DFT results

1. BeTa2 (space group No. 140), J ∥ [11-1] on (101), single crystal, Fuchs-Sondheimer-type diffuse surfaces with p = 0: r²SCAN + a Boltzmann size-effect model (remark: not checked against measurements; its bulk resistivity comes from a calculation that missed its lab check) square-wire resistivity at 295 K (5 nm wide) 60.5 μΩ cm, square-wire resistivity at 295 K (10 nm wide) 46.0 μΩ cm, square-wire resistivity at 295 K (20 nm wide) 39.0 μΩ cm
2. antipolar orthorhombic (Pbca) HfO2 with V on 12.5% of the cation sites and compensating vacancies on 3.12% of the cation sites, stress-free, one quasi-random Hf27V4O64 cell: r²SCAN+rVV10 (remark: not checked against measurements) shortest edge of the pseudocubic cell 4.942 Å, middle edge of the pseudocubic cell 5.037 Å, longest edge of the pseudocubic cell 5.189 Å